compound  space group  functional  result
ZrSnO4  I-4m2  r²SCAN  hole mass (in the ab plane) 4.3 m_e; hole mass (along c) 5.0 m_e
In₂V₂O₇  Cm  r2SCAN+U  hole mass (at 22° from a) 1.3 m_e; hole mass (along b) 2.1 m_e; hole mass (at 22° from the normal to the ab plane) 6.5 m_e
VO₂F  Cc  r²SCAN  hole mass (along c) 3.6 m_e; hole mass (along b) 11 m_e
C₇H₅Cl₂NS  P2₁/c  r2SCAN+rVV10  hole mass (along b) 4.0 m_e; hole mass (at 7° from c) 5.4 m_e; hole mass (at 7° from the normal to the bc plane) 21 m_e
SrCd₂Br₆·8H₂O  P2₁2₁2  r2SCAN+rVV10  hole mass (along a) 1.6 m_e; hole mass (along c) 4.9 m_e; hole mass (along b) 19 m_e
CsGa(SeO₄)₂  P3̄  r²SCAN  hole mass (in the ab plane) 5.7 m_e; hole mass (along c) 3.0 m_e
RhSbBr₆  C2  r2SCAN+rVV10  hole mass (at 12° from [101]) 1.1 m_e; hole mass (along b) 2.4 m_e; hole mass (at 13° from [10−1]) 3.3 m_e
FrAuS₂  Cmcm  r2SCAN+rVV10  hole mass (along c) 0.54 m_e; hole mass (along a) 2.2 m_e; hole mass (along b) 11 m_e